Q: What does r²SCAN give for the (100) surface of V2O3 (space group C2/m) (14.9 Å film)?
A: The mean distance to the nearest neighbour is 1.910 Å, the distance between the film's outermost nuclei is 14.19 Å and the shortest distance between two atoms is 1.772 Å.

Q: What does HSE06+D3 give for a sheet of Bi2In3SbTe9 (space group Cm) (2 layers)?
A: The mean distance to the nearest neighbour is 2.935 Å, the height between the outermost atoms is 17.56 Å and the mean spacing of the layers is 10.35 Å.

Q: What does r²SCAN give for the (100) surface of Rb2MnHgCl6 (space group Fm-3m) (14.4 Å film) (remark: not the ground state)?
A: The mean distance to the nearest neighbour is 2.659 Å, the distance between the film's outermost nuclei is 14.13 Å and the shortest distance between two atoms is 2.308 Å.

Q: What does r²SCAN give for a (112̄0) slab of silver indium diselenide (space group R3̄m, rhombohedral) (7.9 Å thin film)?
A: The mean distance to the nearest neighbour is 2.478 Å, the distance between the film's outermost nuclei is 11.15 Å and the shortest distance between two atoms is 2.439 Å.

Q: What does PBEsol give for a (100)-cut slab of Rh₂Ge (around 11 angstroms thick, outermost rhodium swapped out for iridium)?
A: The mean distance to the nearest neighbour is 2.470 Å, the height between the outermost atoms is 9.980 Å and the distance from a replaced site to the nearest atom of the rest of the film is 2.462 Å.

Task: estimate the r²SCAN result for a (112̄0) slab of Ti₃WRu₄ (space group R3̄m, rhombohedral) (6.5 Å thin film).
Answer: mean distance to the nearest neighbour 2.587 Å, distance between the film's outermost nuclei 4.536 Å and shortest distance between two atoms 2.526 Å

Task: estimate the HSE06+D3 result for a 2D sheet of GaAlSeS (space group P3̄m1, trigonal) (2-layer-thick film).
Answer: mean distance to the nearest neighbour 2.385 Å, height between the outermost atoms 13.01 Å and mean spacing of the layers 8.350 Å

Q: What does r²SCAN give for a (100) slab of LaCoBN (space group P4/nmm, tetragonal) (5.5 Å thin film)?
A: The mean distance to the nearest neighbour is 1.856 Å, the distance between the film's outermost nuclei is 3.685 Å and the shortest distance between two atoms is 1.385 Å.

Q: What does r²SCAN give for a (100) slab of LaPdNiGe₂ (space group P4/nmm, tetragonal) (4.2 Å thin film)?
A: The mean distance to the nearest neighbour is 2.517 Å, the distance between the film's outermost nuclei is 2.372 Å and the shortest distance between two atoms is 2.373 Å.

Task: estimate the r²SCAN result for a (110) slab of Nb₂VAu (space group P4/mmm, tetragonal) (6.8 Å thin film).
Answer: mean distance to the nearest neighbour 2.654 Å, distance between the film's outermost nuclei 4.522 Å and shortest distance between two atoms 2.551 Å

Q: What does PBEsol give for the (001) surface of In5As3Sb2 (space group C2/m) (13.1 Å film)?
A: The mean distance to the nearest neighbour is 2.786 Å, the distance between the film's outermost nuclei is 12.60 Å and the shortest distance between two atoms is 2.720 Å.

Task: estimate the r²SCAN result for a (110) slab of ScHfIrCu (space group F4̄3m, cubic) (11.4 Å thin film).
Answer: mean distance to the nearest neighbour 2.704 Å, distance between the film's outermost nuclei 9.419 Å and shortest distance between two atoms 2.585 Å

Task: estimate the PBEsol result for a (101̄0) slab of PdNiCu₂ (space group R3̄m, rhombohedral) (6.7 Å thin film).
Answer: mean distance to the nearest neighbour 2.443 Å, distance between the film's outermost nuclei 5.806 Å and shortest distance between two atoms 2.351 Å

Task: estimate the r²SCAN result for the (10-10) surface of Sc4Ni2ZnGa (space group R-3m) (6.6 Å film).
Answer: mean distance to the nearest neighbour 2.636 Å, distance between the film's outermost nuclei 5.469 Å and shortest distance between two atoms 2.346 Å

Task: estimate the r²SCAN result for a (112̄0) slab of LaYS₂ (space group R3̄m, rhombohedral) (7.9 Å thin film).
Answer: mean distance to the nearest neighbour 2.745 Å, distance between the film's outermost nuclei 6.101 Å and shortest distance between two atoms 2.630 Å

Q: What does r²SCAN give for a (112̄0) slab of Ba₄PdCuZn₂ (space group P6̄m2, hexagonal) (11.2 Å thin film)?
A: The mean distance to the nearest neighbour is 2.896 Å, the distance between the film's outermost nuclei is 9.193 Å and the shortest distance between two atoms is 2.453 Å.

Task: estimate the PBEsol result for a (112̄0) slab of Hf₂TiVN₄ (space group R3̄m, rhombohedral) (4.6 Å thin film).
Answer: mean distance to the nearest neighbour 2.073 Å, distance between the film's outermost nuclei 3.038 Å and shortest distance between two atoms 1.972 Å

Task: estimate the PBEsol result for the (11-20) surface of SrAgBi (space group P63mc) (7.3 Å film).
Answer: mean distance to the nearest neighbour 3.011 Å, distance between the film's outermost nuclei 5.340 Å and shortest distance between two atoms 2.877 Å

Task: estimate the r²SCAN result for the (110) surface of CaLa4Zn5 (space group P4/mmm) (10.4 Å film).
Answer: mean distance to the nearest neighbour 3.119 Å, distance between the film's outermost nuclei 8.079 Å and shortest distance between two atoms 3.073 Å

Q: What does r²SCAN+D3(BJ) give for a 2D sheet of BiSb₃SeTe₅ (space group Cm, monoclinic) (1 layer thick)?
A: The mean distance to the nearest neighbour is 2.935 Å, the height between the outermost atoms is 7.518 Å, the lattice constant a is 4.251 Å and the lattice constant b is 7.365 Å.

Q: What does r²SCAN+D3(BJ) give for a sheet of ZrBrCl (space group R3m) (3 layers)?
A: The mean distance to the nearest neighbour is 2.653 Å, the height between the outermost atoms is 16.89 Å and the mean spacing of the layers is 6.676 Å.

Q: What does r²SCAN+D3(BJ) give for a 2D sheet of Pt₂PdSe₆ (space group P3̄1m, trigonal) (2-layer-thick film)?
A: The mean distance to the nearest neighbour is 2.507 Å, the height between the outermost atoms is 7.956 Å and the mean spacing of the layers is 5.315 Å.

Q: What does r²SCAN give for a (110) slab of Ba₂MgSO₆ (space group Fm3̄m, cubic) (5.5 Å thin film)?
A: The mean distance to the nearest neighbour is 1.922 Å, the distance between the film's outermost nuclei is 4.856 Å and the shortest distance between two atoms is 1.541 Å.

Task: estimate the r²SCAN result for a (100) slab of Hf₄ZrC₂N₃ (space group C2/m, monoclinic) (14.0 Å thin film).
Answer: mean distance to the nearest neighbour 2.182 Å, distance between the film's outermost nuclei 12.75 Å and shortest distance between two atoms 2.018 Å